Within r²SCAN+U with the gap of VASP's G0W0@r²SCAN, with independent particles, LaCuO3 [R-3c] (gap: G0W0, wavelength: 365, period: 100, width: 30, height: 150) is found to have a 365 nm refractive index (RI) of the film of 1.42 and an imaginary refractive index k of the film at 365 nm of 1.55.